Simulation summary

oxygen vacancy (V_O) close to the interface between amorphous Al2O3 and amorphous InGa3Zn2O8, distance to interface 2 = 2.8 Å, in a-InGa3Zn2O8, nearest neighbors 3 × Ga, 1 × Zn
functional: HSE06
remark: one site in one model; one charge is only metastable; a lower structure may be missing; this method missed its lab check
+2/+1 CTL referenced to the VBM of amorphous InGa3Zn2O8: 4.08 eV
E_CBM(a-InGa3Zn2O8) − ε(+2/+1): -1.22 eV
+2/+1 CTL referenced to the VBM of amorphous Al2O3: 3.69 eV
E_CBM(a-Al2O3) − ε(+2/+1): 1.75 eV

V_Ga near the a-HfO2/a-InGa3Zn2O8 interface, distance from interface 1 into the amorphous InGa3Zn2O8: 3.0 Å
functional: r2SCAN
remark: one site in one model; a metastable level in HSE06; the glass itself may hold the carrier; the defect moves or rebonds away from this site; includes a wider rearrangement of the stack; the same calculation in HSE06 missed its lab check
+2/+1 CTL referenced to the VBM of amorphous InGa3Zn2O8: 0.38 eV